Computed values

Q: What does DFT (LDA) give for rutile TiO2 ((101) film clamped to the lattice of MoO2, space group P1) (remark: not checked against measurements)?
A: The calculated band gap is 2.06 eV.

Q: What does DFT (r2SCAN) give for an In atom (bonded to 4 O; 2.51 Å from the defect) at an O vacancy holding one H (charge +1; as H on metal; the missing O was bonded to 1 In, 1 Ga and 1 Zn; nearest metals Ga at 1.6 Å, Zn at 2.1 Å, In at 2.5 Å, Zn at 3.0 Å and In at 3.6 Å) in a-InGaZnO4 at a low density of 5.24 g/cm³ (remark: not checked against measurements; a learned potential made the glass; without the cell's charged background, about 0.2 eV higher per unit of positive charge; with the core hole its sign may differ)?
A: The In 1s binding energy shift in the initial-state approximation, relative to the In mean in the pristine film is 0.39 eV and the change in the atom's initial-state In 1s binding energy on introducing the defect is 0.31 eV.

Q: What does HSE06 on r²SCAN+rVV10 geometries give for antipolar orthorhombic (Pbca) ZrO2 with Ge on 3.12% of cation sites and uncompensated O vacancies on 1.56% of O sites (cell and ions relaxed to zero stress, single Zr31GeO63 SQS cell) (remark: not checked against measurements)?
A: The energy above the polar orthorhombic phase (Pca2_1) is -1.0 meV per formula unit.

Q: What does binary-encounter-Bethe (BEB) theory on Hartree-Fock orbitals with an ωB97M-V threshold give for gaseous CO (name: carbon monoxide) (remark: not checked against measurements)?
A: The total electron-impact ionization cross section at 200 eV is 2.28 Å², the total electron-impact ionization cross section at 500 eV is 1.44 Å² and the total electron-impact ionization cross section at 1000 eV is 0.897 Å².

Q: What does RPBE + transition-state theory with a kT/h prefactor give for a Ga dangling bond (backed by three N) near the interface of Si3N4 on the polar faces of GaN (0.6 Å into the GaN from interface 1, the Ga face, (0001), of GaN against Si3N4, total charge 0, reaction: Ga-H + H′2 → Ga-H′ + HH′) (remark: one path at one site in one model; the H2 is bound to the site; not checked against measurements)?
A: The decadic logarithm of the forward rate constant in 1/s, corrected for zero-point energy, at 125 °C is 2.5 and the decadic logarithm of the forward rate constant in 1/s, corrected for zero-point energy, at 400 °C is 7.0.

Q: What does r²SCAN+rVV10 give for Ir_5/WC(0001)-W (clean surface, W-terminated) (putative global minimum, unreacted with the surface) (remark: this method missed its lab check; a larger cell may hold a lower, longer shape)?
A: The Eb/n relative to isolated adatoms (positive = attractive) is 0.29 eV, the ΔE for detaching one adatom to infinite separation on the surface is 0.41 eV, the E_f/atom, referenced to the bulk metal is -0.05 eV, the per-atom atomization energy of the supported cluster, to free atoms and the bare surface is 7.63 eV and the dissociation energy into adsorbed 3-atom and 2-atom clusters is 0.78 eV.

Task: estimate the a collision-limit estimate on PBE0-D3(BJ) result for the gas-phase reaction Co(dmap)3 → Co(dmap)2 + dmap (dmap: 1-dimethylamino-2-propoxo) (remark: not checked against measurements; a ground state's spin is unsure).
Answer: log10(k∞,max/s⁻¹) at 200 °C 4.5, log10(k∞,max/s⁻¹) at 300 °C 7.4 and log10(k∞,max/s⁻¹) at 400 °C 9.4

Task: estimate the B2GP-PLYP-D3(BJ)//ωB97X-D3(BJ) result for gaseous Zr(NEtMe)⁻ (triplet, anion of: (ethylmethylamido)zirconium) (remark: the singlet is spin-contaminated, so the true gap is probably about twice this; spin-contaminated; an electronic state is unsure).
Answer: Eel(S = 0) − Eel(S = 1) 0.24 eV